First-principles data

Within r2SCAN+D3(BJ), CdMgS2 (Pmn2_1) is found to have a cell volume per atom of 23.6 Å³ per atom.
Na2Ca2SbBi (P4mm) was studied in hybrid DFT (HSE06), where its cell volume per atom equals 35.9 Å³ per atom.
Within r2SCAN+rVV10, CaLaCd2Si2 (Imm2) is found to have a cell volume per atom of 24.0 Å³ per atom.
ZnNi2Ga (Fm-3m) was studied in hybrid DFT (HSE06), where its cell volume per atom equals 11.9 Å³ per atom.